DFT results

Calculations on a single ZrS2 sheet on a polar monolayer Al2Se3 substrate of the α-In2Se3 structure type (1×1 on 1×1 cells, the polar layer strained to fit, the polar layer's dipole away from ZrS2, which lies on its sixfold side) with rev-vdW-DF2 (remark: not checked against measurements; sensitive to the choice of valence shells) yield an interlayer E_bind of 19.15 meV Å⁻² and a vertical distance between the nearest atomic planes of adjacent layers of 3.030 Å.

Calculations on the gas-phase dissociation CoCp(C4H6)⁺ → Co(C4H6) + Cp⁺ (ligand: butadiene) with ωB97M-V//ωB97X-D3(BJ) (remark: not checked against measurements; the double hybrid and the other functionals disagree; a ground state's spin is unsure) yield a dissociation energy D_0 of 5.77 eV.

Calculations on an O atom (neighbours Zn at 1.98 Å (which has 4 O), Ga at 2.05 Å (4 O), In at 2.12 Å (6 O), Zn at 2.13 Å (5 O); 2.41 Å from the defect) at interstitial H (charge -1; as H on metal; nearest metals Ga at 1.6 Å, In at 1.9 Å, Zn at 2.7 Å, Zn at 3.0 Å and Ga at 3.2 Å) in amorphous In-Ga-Zn oxide (In:Ga:Zn = 2:1:3) with HSE06 ΔSCF on r2SCAN geometries (remark: not checked against measurements; a learned potential made the glass; usually not the lowest form at this charge; without the cell's charged background, about 0.2 eV higher per unit of positive charge) yield an O 1s core-level shift (CLS) from the mean O binding energy in the pristine film of -0.82 eV.

With GGA-PBEsol, we obtain for a rock-salt MgO supercell with 2 of its 16 Mg atoms replaced by Zn (one quasi-random cell, stress-free, space group Fmmm, pseudocubic axes a ≤ b ≤ c) (remark: the same calculation in PBEsol on the r2SCAN+rVV10 structure missed its lab check) a clamped-ion permittivity ε∞,a of 3.38, an ε^∞_bb of 3.38 and a high-frequency dielectric constant along c of 3.38.

With r²SCAN, we obtain for a hydrogen–magnesium defect pair (H_i–Mg_Hf) in HfZrO4 (Pc) (net spin 0 μB at charge +1 and 1 μB at charge 0) (remark: one charge is never the lowest (negative U); one vibration describes it poorly; such values missed their lab check) an effective phonon energy ħΩ in charge state +1, along the +1/0 configuration coordinate of 68 meV and an effective phonon energy ħΩ in charge state 0, along the +1/0 configuration coordinate of 31 meV.

Calculations on Al(CH3)2 adsorbed on Al/Sc-terminated Al3Sc(111) precovered with 4.3 N(CH3)2 per nm² (1.16 nm² cell) with rev-vdW-DF2 yield a Bader charge on the adsorbate (net) of 0.32 e, an adsorption-induced work function change of 0.08 eV and a highest harmonic vibrational frequency of the adsorbate of 3044 1/cm.

With RPBE//rev-vdW-DF2, we obtain for the reaction Al(EtCp)Cl2* → Al(EtCp)Cl* + Cl* on Al-terminated NiAl(100) (remark: an adsorbate's ring lies on the surface, and has nearly left its metal) a transition-state energy relative to the adsorbed reactant of 0.39 eV.

With r2SCAN on HSE06 geometries, we obtain for lanthanum-site zinc (ZnLa) in A-type La2O3 (charge 0, spin 1/2, about Cs symmetry, nucleus: La with 7 O at 2.34 to 2.80 Å, 2.8 Å from the atom with the most spin, mean of 2 alike) (remark: a lower, rearranged state exists) a spin-up minus spin-down electron count in the atom's Voronoi cell of -0.006 electrons.

Calculations on a nitrogen–nitrogen defect pair (NO–NO) in m-HfO2 (on the O site with 3 Hf neighbours at a mean 2.08 Å and the O site with 3 Hf neighbours at a mean 2.08 Å, net spin 0 μB at charge 0 and 1 μB at charge -1, in a metastable form at charge -1) with r²SCAN (remark: it has rearranged away from the named sites; one charge is never the lowest (negative U); the host also self-traps holes; from an extrapolated curve; such barriers missed their lab check, and real ones can be far lower) yield a Marcus activation energy for hole capture by the defect in charge state -1 of 2.19 eV.

Calculations on the Ge(OH)3-SiH3 + ClO⁻ reaction in aqueous solution (Ge–Si bond oxidation, SiGe cluster model) (3 further explicit waters, etchant at 1 mol/L, multistep oxidation) with LC-ωPBE-D3(BJ)/SMD//B3LYP-D4 (remark: this method missed its lab check; only the oxidant's O transfer was searched, and its Cl transfer may be much faster; ωB97M-V's barriers for Ge and SiGe are far above those from measured etch rates) yield a largest free energy barrier at 25 °C measured from the reactants or any preceding minimum of 41.7 kJ mol⁻¹ and a log10 of the reaction rate per bond in 1/s from the Eyring equation at 25 °C with 1 M etchant of 5.5.

Calculations on SiF2I2* → SiFI2* + F* on the Mo/Si-terminated (110) surface of tetragonal MoSi2 with harmonic transition-state theory on RPBE//rev-vdW-DF2 (remark: the barrier may be too low, as DFT didn't follow the whole path) yield a lg(k_fwd/s⁻¹) at 200 °C of 5.0, a lg(k_fwd/s⁻¹) at 300 °C of 6.4, a lg(k_fwd/s⁻¹) at 400 °C of 7.3, a log10 of the backward rate constant in site⁻¹ s⁻¹ at 300 °C and unit coverages of 2.6 and a log10 γ at 300 °C, γ = reaction probability per gas-surface collision of -4.5.

With HSE06 at r2SCAN's lattice, we obtain for Si on Y's site next to a vacancy of O in cubic Y2O3 (Ia-3) (charge +1, C1 symmetry, local vibrational mode: the 3rd highest of 3, mainly a stretch of O-Si) (remark: its lab check passed, but had no case like this; may lie within the host's longitudinal optical band) a harmonic frequency of 662 1/cm.

Calculations on a Zn atom (bonded to 5 O; 3.98 Å from the defect) at an O vacancy (charge 0; the missing O was bonded to 2 In and 2 Zn; nearest metals Zn at 1.6 Å, Zn at 1.7 Å, In at 2.0 Å, In at 2.3 Å and Ga at 3.3 Å) in amorphous multicomponent oxide with In, Ga and Zn cations in a mole ratio of 5:1:3 with r²SCAN (remark: such values missed their lab check; a learned potential made the glass; the structure isn't a minimum in HSE06) yield a zinc-67 quadrupolar coupling C_Q of -20.2 MHz and a η (EFG) of 0.79.

Calculations on Re4 cluster on freestanding monolayer MoS2 with one in 16 top S atoms missing (lowest form found, unreacted with the surface) with HSE06+D3(BJ)//r2SCAN+rVV10 (remark: the same calculation in r2SCAN+rVV10 missed its lab check; each separated part has a vacancy of its own; rests on an intact structure that is metastable against reacting with the surface) yield a binding energy per atom relative to isolated adatoms (positive = bound) of -0.04 eV and a fragmentation energy into adsorbed clusters of 2 and 2 atoms of 2.38 eV.

Calculations on aluminum-site erbium (ErAl) in Al8SbAs7 (F-43m) (an ordered alloy, on the 16e site with 4 As neighbours at a mean 2.48 Å, with the pure elements as reservoirs) with r2SCAN with HSE06 band edges (remark: the guest's 4f shell is frozen; not checked against measurements) yield a midgap formation energy of -0.58 eV and a thermodynamically stable charge state at EF = E_VBM + Eg/2 of 0.00 e.

With r2SCAN with semicore states, we obtain for a Zn atom (bonded to 4 O at 1.90 to 2.03 Å) in amorphous Ga-Zn oxide (Ga:Zn = 2:1) (defect-free, quenched sample 7) (remark: such values missed their lab check; a learned potential made the glass) a zinc-67 quadrupolar coupling C_Q of 25.5 MHz.